DFT results

When wurtzite BP (P63mc) (+1% biaxial strain in the (0001) plane, other dimensions held) is calculated with r²SCAN, the average distance from each atom to its closest neighbor is 1.973 angstrom, the minimum first-shell distance around P is 1.973 angstrom and the distance from phosphorus to the furthest atom in its first coordination sphere is 1.983 angstrom.
When Pd$_7$Se$_2$ (palladium selenide) (P2$_1$/c) (ε$_{biax}$ = -3.6% in the (010) plane, all other strains zero) is calculated with PBEsol, the average distance from each atom to its closest neighbor is 2.419 angstrom, the minimum first-shell distance around Se is 2.390 angstrom and the distance from selenium to the furthest atom in its first coordination sphere is 2.697 angstrom.